Calculated properties

| Formula | Symmetry | Theory | Result | experiment |
|---|---|---|---|---|
| rhombohedral Sr3Cr2O8 | #166 | DFT (r2SCAN) | calculated density 4.57 g/cc; DOS at the Fermi level 0.20 per eV per atom | - |
| hexagonal Cs2Te | #194 | r2SCAN+rVV10 | calculated density 4.66 g/cc; E_compound − E_competing phases -161 meV per atom; cohesive energy per atom 2.61 eV per atom | Cs2Te (Pnma): density = 4.3 g/cm³ (pycnometric) |
| orthorhombic Mn2Pt4HgGa | #65 | DFT (PBE) | calculated density 15.34 g/cc; E_compound − E_competing phases 104 meV per atom; cohesive energy per atom 4.44 eV per atom; DOS at the Fermi level 0.27 per eV per atom | - |
| Cs3AlO3 | C2/m | r2SCAN+rVV10 | calculated density 5.06 g/cc; E_compound − E_competing phases -2 meV per atom; cohesive energy per atom 4.25 eV per atom | - |